Calculated properties

crystal & system & functional & remark & result \\
\hline
hydroxylated (0001) face of hexagonal La₂O₃ at an areal OH density of 10.0 nm⁻² & reaction Ru(tmm)(CO)3 → RuC7H6O3* (in which the surface's O-H bond parts; Ru(tmm)(CO)3 = tricarbonyl(trimethylenemethane)ruthenium) at a full inhibitor layer of aniline (bound by aniline + OH* → C6H6N* + H2O; 3.3 per nm²), less one molecule per cell,, lateral cell area 1.20 nm², under 10 Pa of gas & transition-state theory on ωB97M-V//r²SCAN+rVV10 & not checked against measurements; other bonds change too; the product can fall back, so it assumes a further step that takes 1 s; the slab has a lower form; the surface has many forms, and lower ones may exist; with estimated vibrations & log10 of the net rate per site in s⁻¹ at 150 °C, for this reaction in the absence of competing ones -8.6; log10 of the net rate per site in s⁻¹ at 250 °C, for this reaction in the absence of competing ones -9.9; log10 of the net rate per site in s⁻¹ at 350 °C, for this reaction in the absence of competing ones -10.7 \\
hydroxylated monoclinic HfO2(-111), with 2.3 terminal OH and 2.3 bridging OH per nm² & reaction O-H* + HfCl4 → O-HfCl3* + HCl at a full inhibitor layer of (dimethylamino)trimethylsilane (bound by SiMe3(NMe2) + H* → SiC3H9* + C2H7N; 3.1 per nm²), less one molecule per cell,, 1.31 nm² cell & r²SCAN+rVV10 & not checked against measurements; from a constrained structure, not a true saddle; the reference layer relaxed to a lower form & transition-state level, with the zero of energy at the separated reactants -1.15 eV; E_TS − E_IS, with the adsorbed state as initial state (IS) 1.39 eV; shift of the transition-state energy by the inhibitor, inhibited less uninhibited surface, each at its best site 1.33 eV \\